DFT results

1. LaIrPdAs2 (P4/nmm), Sr substituting for La, 1 in 8: DFT (r2SCAN) DOS near EF (about ±0.4 eV) 0.431 states/eV per atom
2. rhombohedral Rb2Au6SnSi (R3m): revTPSS DOS near EF (about ±0.4 eV) 0.204 states/eV per atom
3. NbW3Co8 (P-4m2): DFT (PBEsol) DOS near EF (about ±0.4 eV) 1.543 states/eV per atom, spin polarisation near the Fermi level -7.15 %, maximum local spin moment 0.271 μB, ΔE_mix vs. Fd-3m NbCo2 and Fd-3m WCo2 5.566 meV/atom
4. tetragonal Ba2TmCu3O6 (P4/mmm): DFT (r2SCAN) DOS near EF (about ±0.4 eV) 0.590 states/eV per atom, spin polarisation near the Fermi level -39.32 %, maximum local spin moment 1.811 μB